{"formula": "AgY₄Na₃Se₂S₆", "sg": "R3̄m", "xc": "DFT (r2SCAN)", "bulk modulus B0 [GPa]": 51}
{"formula": "sulvanite copper niobium sulfide(1 0 0) surface", "sg": "P4̄3m", "xc": "DFT (r2SCAN)", "valence band maximum below the vacuum level [eV]": 4.81}
{"formula": "ordered CaSn₀.₅Ge₀.₅Te₂", "sg": "R3̄m", "xc": "DFT (r2SCAN)", "calculated density [g/cm^3]": 5.17, "energy above the convex hull of competing phases [meV atom⁻¹]": 82, "cohesive energy (E_coh) [eV atom⁻¹]": 3.51}
{"formula": "Al₅Ni₈Mn₇", "sg": "P4/mmm", "xc": "DFT (r2SCAN)", "max. atomic moment [Bohr magnetons]": 3.74, "μ_0M_s [T]": 0.69, "Fermi-level spin polarization magnitude [%]": 27, "energy of the lowest non-ferromagnetic order relative to the ferromagnetic state [meV per magnetic atom]": -113}
{"formula": "ordered Hg₀.₂₅Cd₀.₅Zn₀.₂₅Te(1 1 4) surface", "sg": "P4̄m2", "xc": "the study of adsorption in HSE06+D4 (starting from r2SCAN+rVV10's structures)", "HSE06+D4 adsorption energy of oxygen [eV]": 1.93, "HSE06+D4 adsorption energy of sulfur [eV]": 0.47, "oxygen adsorption energy minus sulfur adsorption energy using HSE06 with the D4 dispersion correction [eV]": 1.46}
{"formula": "InLa₃O₆", "sg": "R3̄", "xc": "DFT (r2SCAN)", "calculated density [g/cm^3]": 6.17, "energy above the convex hull of competing phases [meV atom⁻¹]": 32, "cohesive energy (E_coh) [eV atom⁻¹]": 6.33}
{"formula": "ordered BeGe₀.₅Si₀.₅P₂", "sg": "I4̄", "xc": "a search for surface states (r2SCAN)", "remark": "may differ on a face or cut of like energy", "theoretical in-gap extent of unoccupied surface states below the bulk CBM [eV]": 0.32, "theoretical extent of occupied surface states into the band gap [eV]": 0.00, "theoretical energy range of the band gap covered by surface states [eV]": 0.32}
{"formula": "GaLiCs₂As₂(0 1 0) surface", "sg": "Ibam", "xc": "r2SCAN+rVV10", "semilocal ionisation potential IP = E_vac − EV [eV]": 1.46, "E_vac − E_CBM (semilocal DFT) [eV]": 0.13}
{"formula": "ordered Mg₀.₅Hg₀.₅As₂", "sg": "C2", "xc": "DFT (r2SCAN)", "formation energy per atom [eV atom⁻¹]": -0.18}
{"formula": "NiHfAs", "sg": "P6₃/mmc", "xc": "DFT (r2SCAN)", "magnetic moment per atom [μB per atom]": 0.00}
{"formula": "Mg₃Sr₂Se₅", "sg": "R3̄m", "xc": "DD-RSH-CAM with spin-orbit coupling", "theoretical Eg^dir − Eg (DD-RSH-CAM) [eV]": 0.12}
{"formula": "InScSe₂", "sg": "R3m", "xc": "r2SCAN+rVV10", "modulus of elasticity in shear [GPa]": 26, "tensile modulus [GPa]": 66}